Calculated properties

VMo4Si10 [I4/mmm, tetragonal], As dopant on a Si site (As_Si) (site 1 of 5), 5% As by r2SCAN meta-GGA => average DOS within approximately ±0.4 eV of the Fermi level 0.166 states/eV per atom
cubic titanium trialuminide by HSE06 hybrid DFT => average DOS within approximately ±0.4 eV of the Fermi level 0.428 states/eV per atom
Mg4La2PdAu [Amm2, orthorhombic] by AM05 => average DOS within approximately ±0.4 eV of the Fermi level 0.629 states/eV per atom
SrCuGa2Al [I-4m2, tetragonal] by HSE06 hybrid DFT => average DOS within approximately ±0.4 eV of the Fermi level 0.301 states/eV per atom